First-principles data

Ti2Ag (I4/mmm) (+1.5% uniaxial strain along [100], other dimensions held) was studied in MN12-L, where its calculated bandgap equals 0.0 eV.
monoclinic Cu₆V₂S₄TeSe₃ (Cm) (+0.5% biaxial strain in the (001) plane) was studied in SevenNet-0+D3(BJ) (machine-learned potential), where its E_strain equals 0.195 meV atom⁻¹ and its mean in-plane stress σ∥ (positive = tensile) equals 0.303 GPa.